Computed values

A defect pair of an aluminum-for-gallium substitution and a manganese-for-gallium substitution in wurtzite GaN (P6_3mc) (charge -1, spin 5/2, about C1 symmetry, nucleus: Ga with 4 N at 1.90 to 1.96 Å, 3.2 Å from the atom with the most spin, mean of 2 alike) was studied in DD-PBE0 on HSE06 geometries, where its quadrupole coupling eQVzz/h of ⁶⁹Ga equals -12.7 MHz and its net spin on the atom (in its Voronoi cell) equals 0.011 electrons.